Simulation summary

alpha-SrTa2O6, arsenic replacing oxygen (As(O)) (site 2 of 4), 1 in 24 by DFT-PBEsol => total spin moment per cell 1 μ_B, maximum local spin moment 0.319 μ_B
orthorhombic Bi1 O4 V1 [Pnna], tungsten replacing vanadium (W(V)), 1 in 8 by TASK => total spin moment per cell 1 μ_B, maximum local spin moment 0.594 μ_B